Computed values

amorphous Ga2O3, Ga atom (neighbours O at 1.86, 1.86 and 1.92 Å; nearest metal Ga at 2.76 Å; 2.95 Å from the defect) with the most spin in its sphere at an O vacancy holding one H (charge 0; as H on metal; the missing O was bonded to 3 Ga; nearest metals Ga at 1.9 Å, Ga at 2.0 Å, Ga at 3.0 Å, Ga at 3.0 Å and Ga at 3.0 Å) / HSE06 on r²SCAN geometries (remark: not checked against measurements; a learned potential made the glass; this method's Ga and In couplings were 30 to 70% too small in two measured radicals; the isotropic part lacks core polarization; this form is never the stable one in HSE06) / a_iso for ⁶⁹Ga 3527 MHz / ⁶⁹Ga hyperfine tensor principal component with the smallest absolute value 3449 MHz / ⁶⁹Ga hyperfine coupling A_yy (intermediate-magnitude principal value) 3453 MHz / principal ⁶⁹Ga hyperfine coupling constant of largest magnitude 3678 MHz
amorphous InGaZnO4, Ga atom (neighbours O at 1.82, 1.84 and 1.90 Å; nearest metal In at 3.11 Å; 1.85 Å from the defect) with the most spin in its sphere at an O vacancy (charge +1; the missing O was bonded to 2 In and 1 Ga; nearest metals Ga at 1.9 Å, In at 2.1 Å, In at 3.0 Å, Ga at 3.7 Å and Ga at 3.7 Å) / HSE06 on r²SCAN geometries (remark: not checked against measurements; a learned potential made the glass; it may ionize in a larger cell; this method's Ga and In couplings were 30 to 70% too small in two measured radicals; the isotropic part lacks core polarization; this form is never the stable one in HSE06) / a_iso for ⁶⁹Ga 2070 MHz / ⁶⁹Ga hyperfine tensor principal component with the smallest absolute value 2009 MHz / ⁶⁹Ga hyperfine coupling A_yy (intermediate-magnitude principal value) 2011 MHz / principal ⁶⁹Ga hyperfine coupling constant of largest magnitude 2189 MHz